First-principles data

- Cd3SbBr3 [Pm]: DFT (r2SCAN) shortest bond length from Br to its first coordination sphere 2.634 Å, distance from bromine to the furthest atom in its first coordination sphere 2.879 Å
- Ru2Ir2Co [R3m]: MACE-MPA-0 (machine-learned potential) volume per atom 13.7 Å³/atom
- Pt3AuPd2Cu6 [I4mm], (100) in-plane biaxial strain of +1.5%: EAM (force field) elastic strain energy 2.183 meV per atom, direction-averaged in-plane stress σ_ip (positive for tension) 1.683 GPa
- Co2Pt2Cu3 [R3m]: DFT (PBEsol) lattice parameter along the a axis 2.627 Å, lattice constant c 43.78 Å, theoretical density 13.30 g/cm^3, average nearest-neighbor distance 2.547 Å
- Pt3B2 [Imma]: DFT (r2SCAN) volume per atom 12.7 Å³/atom
- IrCu5Al [R3m]: PET-OMAD-S (machine-learned potential) (remark: without LO-TO splitting) highest optical phonon frequency at Γ 319 1/cm
- manganese monosulfide [P42/mnm]: hybrid DFT (HSE06) (remark: not the ground state) maximum local spin moment 4.516 Bohr magnetons; vs experiment: MnS (α, Fm-3m): ordered moment 5 μB (for Mn, 4.2 K)
- Mo2Re2S7Se [P3m1], at 1.5 GPa: rVV10 volume per atom 18.3 Å³/atom
- C18H4Cl4As4S4 [P-1]: HSE06+D3(BJ) calculated bandgap 1.57 eV
- Pb5Hg2Se2Te5 [R3m]: DFT (LDA) (remark: doubtful: it includes the strain energy of another functional's geometry) formation energy per atom -0.31 eV/atom
- Pb2HfNbO6 [I4/mmm]: hybrid DFT (HSE06) density of states within about 0.4 eV of the Fermi energy 0.359 states/eV per atom
- CdMoN2 [P63mc], on the lattice of ZnMoN2: DFT (LDA) density of states within about 0.2 eV of the Fermi energy 0.056 states/eV per atom